DFT results

Crystal  System  Theory  Remark  Result
a free-standing (011) film of 8 cation layers cut from polar orthorhombic (Pca21) ZrO2  polar axis c, with 1 NH3 taken up on each face per 38 Å² cell  LDA on r²SCAN+rVV10 geometries  not checked against measurements; includes the effect of the field from its faces' net charge; it may have no barrier to the lower form; rough, as the bare film leaves this phase; only metastable  E_ads per NH3 on the clean slab (negative if exothermic) -0.587 eV
substrate-free Hf0.5Zr0.5O2 film 8 cation layers thick, cut parallel to the (112) plane of the tetragonal P42/nmc crystal  indices in the a, b, c = 3.6, 3.6, 5.2 Å setting, Hf/Zr alternating plane by plane, after adsorption of 1 H2O per side per 37 Å² cell  LDA on r²SCAN+rVV10 geometries  the same calculation in r2SCAN+rVV10 missed its lab check; it may have no barrier to the lower form; rough, as the bare film leaves this phase; only metastable  E_ads per H2O on the clean slab (negative if exothermic) -2.039 eV
Pca2_1 HfO2 (011) slab in vacuum (8 cation layers)  c-axis polarization, per 37 Å² cell: 2 extra F⁻ on the positive side, 2 F in place of O on the negative side  r²SCAN on r²SCAN+rVV10 geometries  not checked against measurements; includes the effect of the field from its faces' net charge; it may have no barrier to the lower form; rough, as the bare film leaves this phase; only metastable  energy change ΔE on adding charges to the faces of the bare film by uptake of HF and loss of H2O (per pair, negative when favoured) -1.688 eV